HSE06//r2SCAN+rVV10 run on Si0.5Ge0.5(100)-(2×1), with one Cl on each dimer atom, after adsorbing 6.5 O per nm², removal of one surface atom as SiO(g), 1.23 nm² cell (remark: not checked against measurements; a rebuilt layer, which a real surface needn't reach; an upper bound; one random arrangement of the alloy) finished: removal energy (at the easiest site found, with any ligands taken from the surface) = 3.70 eV
RPBE//r2SCAN+rVV10 run on H-covered Cu(110) at a coverage of 8.4 H atoms/nm², starting from the clean surface, removal of one surface atom as Cu(g), 0.72 nm² slab cell (remark: not checked against measurements; an upper bound) finished: removal energy (at the easiest site found, with any ligands taken from the surface) = 3.17 eV
rev-vdW-DF2//r2SCAN+rVV10 run on originally adsorbate-free (101) facet of anatase TiO₂ after an uptake of 7.8 HF per nm², removal of one surface atom as H2O(g), 1.16 nm² slab cell (remark: not checked against measurements; a rebuilt layer, which a real surface needn't reach; an upper bound) finished: removal energy (at the easiest site found, with any ligands taken from the surface) = 0.81 eV
r2SCAN+rVV10 run on Br-covered Au(100) at a coverage of 3.0 Br atoms/nm², starting from the clean surface, removal of one surface atom as Au(g), 1.34 nm² slab cell (remark: not checked against measurements; an upper bound) finished: removal energy (at the easiest site found, with any ligands taken from the surface) = 4.16 eV
RPBE//r2SCAN+rVV10 run on HF-treated amorphous HfO₂ (bare before treatment, 10.0 HF/nm² adsorbed), removal of one surface atom as H2O(g), 1.20 nm² slab cell (remark: not checked against measurements; a rebuilt layer, which a real surface needn't reach; an upper bound; one patch of a glass that a learned potential made) finished: removal energy (at the easiest site found, with any ligands taken from the surface) = 0.63 eV
RPBE//r2SCAN+rVV10 run on otherwise bare In₂O₃(111) slab in the bixbyite structure carrying 10.1 adsorbed HCl per nm², removal of one surface atom as InCl3(g), 1.78 nm² slab cell (remark: not checked against measurements; a rebuilt layer, which a real surface needn't reach; an upper bound) finished: removal energy (at the easiest site found, with any ligands taken from the surface) = -0.13 eV
HSE06//r2SCAN+rVV10 run on hydroxylated wurtzite-structure ZnO(0001) with 5.6 bridging OH per nm², following replacement of 3.7 OH per nm² with F, removal of one surface atom as ZnF2(g), 1.08 nm² slab cell (remark: not checked against measurements; an upper bound; the polar slab has an unscreened field) finished: removal energy (at the easiest site found, with any ligands taken from the surface) = 3.55 eV
rev-vdW-DF2//r2SCAN+rVV10 run on α-Al₂O₃(0001) (initially bare) at a coverage of 7.3 HCl/nm², removal of one surface atom as H2O(g), 1.37 nm² slab cell (remark: not checked against measurements; a rebuilt layer, which a real surface needn't reach; an upper bound) finished: removal energy (at the easiest site found, with any ligands taken from the surface) = 2.05 eV